Formula, Symmetry, Case, Functional, Remark, Formation energy [eV]
Lu2O2S, #164, "neutral S vacancy (VS), 30-atom cell, chemical potentials of the pure elements", HSE06, -, 4.81
V2MoB6, P6/mmm, "neutral V vacancy, 54-atom cell, from the pure elements", r2SCAN-L, doubtful: it includes the strain energy of another functional's geometry, 1.24